DFT results

PBEsol+D3(BJ) run on In2AlSb3 in I-4m2, (100) surface, 9.1 Å film finished: electron affinity (EA) = 3.76 eV
TPSS run on (010)-oriented MgSe3Zn2 surface in Imm2, 12.2 Å thick layer finished: electron affinity (EA) = 3.87 eV